First-principles data

a free-standing (100) slab of antipolar orthorhombic (Pbca) Hf$_{0.5}$Zr$_{0.5}$O$_2$ with 5 cation layers (hkl relative to a 10.0 Å × 5.2 Å × 5.1 Å cell, alternating Hf and Zr cation planes, unpassivated) was studied in PBEsol on r²SCAN+rVV10 geometries (remark: not checked against measurements; it may have no barrier to the lower form; only metastable), where its surface formation energy (mean of both faces) equals 1.93 J/m², its excess energy over the monoclinic bulk crystal (space group P21/c) equals 678.1 meV per cation and its size of the vacuum-level shift from one face to the other equals 0.30 eV.
a free-standing (010) film of 10 cation layers cut from θ (C2/m) Al2O3 (indexed on a 11.8 × 2.9 × 5.6 Å cell, with 3 HF taken up on each face per 64 Å² cell) was studied in one-shot HSE06 on r²SCAN+rVV10 orbitals and geometries (remark: not checked against measurements), where its surface formation energy (mean of both faces, relative to the crystal and free HF at 0 K) equals 0.15 J/m², its formation energy from bulk corundum (α, R-3c) and free HF molecules at 0 K equals 75.0 meV per cation, its energy of the parent polymorph referenced to bulk α (corundum, R-3c) equals 45.1 meV per cation and its adsorption energy per HF relative to the bare film (negative if favorable) equals -2.093 eV.
a cubic-derived (Fm-3m) ZrO$_2$ (111) film with 5 layers of metal ions and vacuum on both sides (+3% biaxial lattice strain, bare, symmetry enforced) was studied in r²SCAN+rVV10 (remark: not checked against measurements; keeps its phase only while its symmetry is held), where its surface formation energy (mean of both faces, relative to the equally strained crystal) equals 1.51 J/m², its energy above the unstrained bulk P21/c phase equals 638.6 meV per cation, its energy relative to the most stable structure found for this film equals 96 meV per cation and its size of the vacuum-level shift from one face to the other equals 0.00 eV.